Calculated properties

Sc3Pt7Si4 (P-1) by HSE -> DOS within ~0.4 eV of EF 0.295 states/eV per atom
HgZn3Se4 (P3m1), Ag substituting for Hg, 1 in 4 by optPBE-vdW (remark: doubtful: it includes the strain energy of another functional's geometry) -> substitutional energy 0.3 eV
Ba2Nb2O7 (110) surface (No. 12), film thickness 12.4 Å by MACE-MPA-0 (machine-learned potential) -> surface energy σ 0.5 J/m²
ST12 Si by r²SCAN -> 50th-percentile optical transition energy 3.275 eV
MgYAl4 (10-10) surface (No. 164), film thickness 4.8 Å by r²SCAN -> surface energy σ 1.0 J/m²
LiBC2O4F2 (Cmcm), N substituting for O (site 1 of 2), 1 in 16 by DD-PBE0 -> theoretical largest gap near EF 7.535 eV, theoretical ε(lowest unoccupied) − ε(highest occupied) 7.535 eV, total magnetic moment per cell 1 μB, largest local magnetic moment (spin contribution) 0.683 μB
NaAlSe2 (No. 122), P dopant on a Se site, 1 of 16 replaced by PBEsol+SOC -> theoretical largest gap near EF 1.851 eV, theoretical ε(lowest unoccupied) − ε(highest occupied) 0.483 eV
ZrSn2S2Se4 (C2/m), sheet, 1 layer by mTASK -> electron affinity (EA) 5.1 eV
InSnI3 (No. 63), Se dopant on an I site (site 2 of 2), 1 of 18 replaced by MACE-MPA-0 (machine-learned potential) -> substitutional energy 0.7 eV
CeCu2Si2 (100) surface (No. 139), film thickness 8.1 Å by r²SCAN (remark: doubtful) -> DOS within ~0.2 eV of EF 1.513 states/eV per atom
Ir2Zn2Ga (No. 127) by GGA-PBEsol -> DOS within ~0.4 eV of EF 0.290 states/eV per atom
Ta5RhPt4 (No. 123) by mBEEF (remark: doubtful: it includes the strain energy of another functional's geometry) -> formation energy -0.7 eV atom⁻¹
LaCoC (010) surface (No. 14), film thickness 6.2 Å by HSE -> theoretical VBM–CBM gap 0.4 eV
LaAg5 (No. 216) by WC -> DOS within ~0.4 eV of EF 0.495 states/eV per atom
ordered AlP0.25As0.25Sb0.5 (11-20) surface (No. 156), film thickness 6.2 Å by r²SCAN -> E_vac − E_VBM 5.4 eV
Sc2RuSn (P4/mmm), (110) surface, 9.1 Å film by HSE (remark: doubtful) -> DOS within ~0.2 eV of EF 0.558 states/eV per atom
TaBi6O12 (No. 148), neutral interstitial He atom, 38-atom cell, μi = μi(pure element) by PET-OMat-S (machine-learned potential) (remark: doubtful: the cells may differ in a second way, such as a distortion that only some of them made, so their differences needn't come from the stated change) -> energy of formation 0.5 eV
ordered SnGe1.5Si0.5N4 (No. 44), neutral N-site vacancy (next to 2 Ge and 2 Sn), 28-atom cell, μi = μi(pure element) by HSE (remark: doubtful: it includes the strain energy of another functional's geometry) -> energy of formation 2.0 eV
rock salt CaO, Re dopant on a Ca site, 1 of 16 replaced by DFT-LDA -> total magnetic moment per cell 1 μB, largest local magnetic moment (spin contribution) 0.795 μB
NaHf2N3 (P-3m1), K substituting for Na, 1 in 4 by r²SCAN -> substitutional energy 0.8 eV
Zn2WMoN4 (P-6m2) by r²SCAN -> theoretical VBM–CBM gap 0.5 eV
Co4Ni (010) surface (No. 71), film thickness 3.5 Å by PET-OMat-S (machine-learned potential) -> surface energy σ 2.5 J/m²
Sc2IrAg (No. 123), Pt dopant on an Ag site, 1 of 8 replaced by r²SCAN -> lattice parameter a 4.704 Å, cell parameter along the c axis 3.224 Å, mean dopant-site bond length (CN = 14) 3.026 Å, relative variation of the volume per atom -0.592 %
Ta5Mo3 (010) surface (No. 12), film thickness 8.0 Å by r²SCAN+SOC (remark: doubtful: it includes the strain energy of another functional's geometry) -> surface energy σ 3.3 J/m²